monoclinic ZrO₂ in No. 14, Hf_Zr–C_O center, charge +3, spin 1/2, on the O site with 3 Zr at a mean 2.09 Å, about C1 symmetry, nucleus: O with 3 Zr at 2.14 to 2.20 Å and 1 Hf at 2.30 Å, 2.54 Å from the atom with the most spin; HSE06; isotropic ¹⁷O hyperfine coupling a -13.0 MHz; axial ¹⁷O hyperfine coupling b (A∥ = a + 2b) -3.11 MHz; quadrupole coupling eQVzz/h of ¹⁷O -1.07 MHz; field-gradient asymmetry η 0.44; net spin on the atom (in its Voronoi cell) 0.023 electrons; net s spin on the atom (in its PAW sphere) 0.002 electrons
α-Al₂O₃ in No. 167, Mg_Al–Mg_Al center, charge 0, spin 1, about Ci symmetry, nucleus: O with 2 Al at 1.84 to 1.96 Å and 2 Mg at 2.01 to 2.25 Å, with the most spin, mean of 2 alike; r²SCAN on HSE06 geometries (remark: in a test radical the isotropic part was over 25% off the all-electron value); isotropic ¹⁷O hyperfine coupling a -37.2 MHz; axial ¹⁷O hyperfine coupling b (A∥ = a + 2b) -47.7 MHz
polar orthorhombic HfO₂ in No. 29, Hᵢ–Mg_Hf center, charge 0, spin 1/2, about C1 symmetry, nucleus: O with 2 Hf at 2.00 to 2.09 Å and 1 Mg at 2.13 Å, 2.64 Å from the atom with the most spin; PBEsol on HSE06 geometries (remark: this charge is never the stable one; the electron may be partly the host's own); isotropic ¹⁷O hyperfine coupling a -8.12 MHz; axial ¹⁷O hyperfine coupling b (A∥ = a + 2b) -17.7 MHz; quadrupole coupling eQVzz/h of ¹⁷O -0.12 MHz; net spin on the atom (in its Voronoi cell) 0.114 electrons
HfZrO4 in Pc, Mg on Hf's site next to Sr on Hf's site, polar orthorhombic phase, Hf and Zr in alternate (001) planes, charge -1, spin 1/2, about C1 symmetry, nucleus: O with 1 O at 1.33 Å, 1 Mg at 2.04 Å, 1 Sr at 2.42 Å and 1 Zr at 2.50 Å, 1.33 Å from the atom with the most spin; r²SCAN on HSE06 geometries (remark: this charge is never the stable one; in a test radical the isotropic part was over 25% off the all-electron value); isotropic ¹⁷O hyperfine coupling a -59.9 MHz; axial ¹⁷O hyperfine coupling b (A∥ = a + 2b) -76.2 MHz
β-Ga2O3 in C2/m, Fe on Ga's site next to In on Ga's site, charge 0, spin 5/2, on the Ga site with 6 O at a mean 2.00 Å and the Ga site with 6 O at a mean 2.00 Å, about C1 symmetry, nucleus: O with 3 Ga at 1.86 to 2.09 Å and 1 Fe at 2.07 Å, 2.07 Å from the atom with the most spin; PBEsol on HSE06 geometries; isotropic ¹⁷O hyperfine coupling a -9.93 MHz; axial ¹⁷O hyperfine coupling b (A∥ = a + 2b) -3.06 MHz; quadrupole coupling eQVzz/h of ¹⁷O -2.67 MHz; net spin on the atom (in its Voronoi cell) 0.102 electrons